Simulation summary

Si(110), with one F on each top Si atom, etch step Br(g) → Br (on its neighbour Si), with the surface's Si-Si parted (the first reaction of Br• near the Si-Si chain bond of (*Si)(*SiF)2SiF), 1.25 nm² cell | HSE06-D3(BJ)//r2SCAN+rVV10 with a CCSD(T) cluster correction (remark: not checked against measurements; without the halogen atom's spin-orbit coupling) | reaction energy from the separated reactants to the product -1.05 eV
AlH(CH3)2Cl* → AlH(CH3)2* + Cl* step on the (001) face of Al/Cu-terminated η2-CuAl, indexed with b < c < a | RPBE//rev-vdW-DF2 (remark: this method puts whole depositions too far uphill) | ΔE_rxn (species adsorbed separately) 0.08 eV
CH3CH2OH* → CH3CHOH* + H* on Ir(111) precovered with 2.9 CH2CHCH2/nm², slab area 1.03 × 10⁻¹⁴ cm² per cell | r2SCAN+rVV10//rev-vdW-DF2 (remark: not checked against measurements) | ΔE_rxn (species adsorbed separately) -0.46 eV
hydroxylated m-ZrO2(-111) slab carrying 4.5 bridging OH groups per square nanometre, reaction O-H* + HfCp(NMe2)3 → O-Hf(C5H5)(NMe2)2* + HNMe2 (first ligand exchange), simulation box cross-sectional area: 1.33 nm2 | rev-vdW-DF2//r2SCAN+rVV10 (remark: not checked against measurements) | ΔE from infinitely separated reactants to infinitely separated products -1.82 eV | overall reaction energy at the most favourable site found (isolated reactants → isolated products) -1.87 eV | energy change on going from infinitely separated reactants to surface-bound products, before any desorb -2.06 eV | gaseous product desorption energy 0.24 eV
the reaction SiH3Cl* → SiH3* + Cl* on Si-terminated tetragonal WSi2(112) precovered with 16.9 F per nm², 1.24 nm² cell | r2SCAN+rVV10//rev-vdW-DF2 (remark: not checked against measurements; the surface itself rearranges; the layer rearranges into a higher form than its reference, and a lower one may exist; the layer has a lower arrangement that the search missed; may include a further rebuilding of the surface) | ΔE_rxn (species adsorbed separately) 0.84 eV
the reaction HI* → H* + I* on Ru(0001) precovered with 2.9 tmm per nm², 1.02 nm² cell, tmm: trimethylenemethane | optB88-vdW//rev-vdW-DF2 (remark: not checked against measurements) | ΔE_rxn (species adsorbed separately) -2.05 eV
reaction SiH4* + Br* → SiH3* + HBr* on Si-terminated NbSi2(10-12) precovered with 6.5 Br per nm², slab area 1.53 × 10⁻¹⁴ cm² per cell | RPBE//rev-vdW-DF2 (remark: not checked against measurements; the surface itself rearranges) | ΔE_rxn (species adsorbed separately) 0.49 eV
the reaction Al(CH3)F* → Al(CH3)* + F* on Al-terminated Ni2Al3(10-11) | optB88-vdW//rev-vdW-DF2 (remark: this method puts whole depositions too far uphill) | ΔE_rxn (species adsorbed separately) -0.30 eV